[GaF5(H2O)]²⁻ dianion in the aqueous phase, octahedral, singlet by ωB97M-V/SMD//B3LYP-D4 with 12 explicit outer waters -> total IAO charge on the outer water molecules -0.37 e
[In(C2H3N3)(OH)(H2O)4]²⁺(aq), octahedral, singlet, ligand bound by 1 ring N, protonated at ring N; ligand, in any protonation state: 1,2,4-triazole by ωB97M-V/SMD//B3LYP-D4 with 12 explicit outer waters -> total IAO charge on the outer water molecules 0.49 e
[SnF(OH)5]²⁻ dianion in the aqueous phase, octahedral, singlet by ωB97M-V/SMD//B3LYP-D4 with 12 explicit outer waters -> total IAO charge on the outer water molecules -0.71 e
[Ce(NO3)(OH)(H2O)6]⁺(aq), tricapped trigonal prismatic, doublet, ligand bound by 2 O; ligand, in any protonation state: nitrate by ωB97M-V/SMD//B3LYP-D4 with 12 explicit outer waters -> total IAO charge on the outer water molecules 0.16 e
aqueous-phase [Ta(C6H4O2)(OH)3(H2O)], octahedral, singlet, ligand bound by 2 phenolic O; ligand, in any protonation state: catecholate by ωB97M-V/SMD//B3LYP-D4 with 12 explicit outer waters -> total IAO charge on the outer water molecules 0.11 e
aqueous-phase [MoO(NH3)(OH)3(H2O)], octahedral, doublet by ωB97M-V/SMD//B3LYP-D4 with 12 explicit outer waters -> total IAO charge on the outer water molecules -0.09 e
[AgI2(H2O)]- in aqueous media, trigonal planar, singlet by ωB97M-V/SMD//B3LYP-D4 with 12 explicit outer waters -> total IAO charge on the outer water molecules -0.14 e
[Co(C3H4N2)2(H2O)4]²⁺(aq), octahedral, quartet, ligand bound by 2 ring N, protonated at ring N ×2; ligand, in any protonation state: pyrazole by ωB97M-V/SMD//B3LYP-D4 with 12 explicit outer waters -> total IAO charge on the outer water molecules 0.48 e
aqueous-phase [Fe(C2O4)(OH)(H2O)3], octahedral, sextet, ligand bound by 2 carboxyl O; ligand, in any protonation state: oxalate by ωB97M-V/SMD//B3LYP-D4 with 12 explicit outer waters -> total IAO charge on the outer water molecules 0.21 e
[RuF2(OH)3(H2O)]²⁻ dianion in the aqueous phase, octahedral, doublet by ωB97M-V/SMD//B3LYP-D4 with 12 explicit outer waters -> total IAO charge on the outer water molecules -0.72 e
aqueous [VO2(C2H4NO2)(OH)]⁻, trigonal bipyramidal, singlet, ligand bound by 1 amine N and 1 carboxyl O; ligand, in any protonation state: glycinate by ωB97M-V/SMD//B3LYP-D4 with 12 explicit outer waters -> total IAO charge on the outer water molecules -0.36 e
aqueous [Cu(NO3)(H2O)5]⁺, octahedral, doublet, ligand bound by 1 O; ligand, in any protonation state: nitrate by ωB97M-V/SMD//B3LYP-D4 with 12 explicit outer waters -> total IAO charge on the outer water molecules 0.40 e
aqueous-phase [Sr(C2O4)(H2O)6], square antiprismatic, singlet, ligand bound by 2 carboxyl O; ligand, in any protonation state: oxalate by ωB97M-V/SMD//B3LYP-D4 with 12 explicit outer waters -> total IAO charge on the outer water molecules 0.12 e
aqueous-phase [Ti(SO3)(OH)2(H2O)2], octahedral, singlet, ligand bound by 2 O; ligand, in any protonation state: sulfite by ωB97M-V/SMD//B3LYP-D4 with 12 explicit outer waters -> total IAO charge on the outer water molecules 0.19 e
[Hf(NH2O)(OH)(H2O)5]²⁺(aq), dodecahedral, singlet, ligand bound by 1 O on N and 1 amine N; ligand, in any protonation state: hydroxylamine by ωB97M-V/SMD//B3LYP-D4 with 12 explicit outer waters -> total IAO charge on the outer water molecules 0.54 e
[Zn(NH2OH)2(H2O)4]²⁺(aq), octahedral, singlet, ligand bound by 1 O on N and 1 amine N, protonated at O on N and amine N; ligand, in any protonation state: hydroxylamine by ωB97M-V/SMD//B3LYP-D4 with 12 explicit outer waters -> total IAO charge on the outer water molecules 0.38 e